Simulation summary

When RuPt2RhNi2 in C2 is calculated with DFT (PBE) (remark: doubtful: it includes the strain energy of another functional's geometry), the enthalpy of mixing ΔH_mix from the C2/m end members RuRh3Ni2 and RuPt3Ni2 is -7.289 meV atom⁻¹.